First-principles data

ordered Mg<sub>0.5</sub>Cd<sub>0.5</sub>Al<sub>2</sub>O<sub>4</sub> [F-43m, no. 216] by r2SCAN meta-GGA => density 4.420 g/cm³, mean distance to the nearest neighbour 1.939 Å, lattice constant a 8.242 Å, mean distance from the Al site to its 6 nearest neighbours 1.930 Å
cubic Ca2Sn [Fm-3m] by optB86b-vdW => lowest optical phonon at the zone centre (negative if imaginary) 147.1 cm⁻¹
Ge3N4 [P31c], -2.4% uniaxial strain along [11-20] by r2SCAN meta-GGA => static permittivity 9.2; vs observed: Ge3N4 (phase not stated): static permittivity = 6.5 (film)
Al<sub>2</sub>C (aluminum carbide) [P6<sub>3</sub>/mmc, no. 194] by rVV10 => energy of formation -0.05 eV/atom
WRe<sub>2</sub>S<sub>2</sub>Se<sub>4</sub> [Cm, no. 8] by PET-OMat-S+D3(BJ) (machine-learned potential) => shear modulus (Hill average) 32.42 GPa, Young's modulus (Hill average) 80.60 GPa, Poisson's ratio (Hill average) 0.243
LuSbO<sub>4</sub> [C2/c, no. 15] by r2SCAN meta-GGA => highest zone-centre vibration of the computed cell 747.7 cm⁻¹
HfRhNiCu [Pmmm], -1.6% biaxial strain in the (001) plane by GAM => density of states within about 0.2 eV of the Fermi level 0.307 states/eV per atom, mean Fermi velocity 2.869 10⁵ m/s, energy relative to the unstrained cell 6.923 meV/atom, mean in-plane stress, positive in tension -4.772 GPa
intermetallic Zr<sub>2</sub>V<sub>3</sub>Mn [R-3m, no. 166] by HISS => volume 15.6 Å³/atom